First-principles data

According to DFT-r2SCAN, calcium fluoride (P42/mnm, no. 136) has a formation energy of -4.17 eV per atom. Measurements on CaF2 (fluorite, Fm-3m) find a formation enthalpy of -1215 kJ/mol (298 K). At the DFT-HSE06 level, TiRu4Zn2Ge (P4/mmm) shows a formation energy of -0.39 eV per atom. According to PET-MAD-S 1.6+D3(BJ) (machine-learned potential), ZnIn2GeN4 (I-42m) has a formation energy of -0.25 eV per atom. According to DFT-PBEsol, Pb3SnSeS3 (Cm) has a formation energy of -0.53 eV per atom.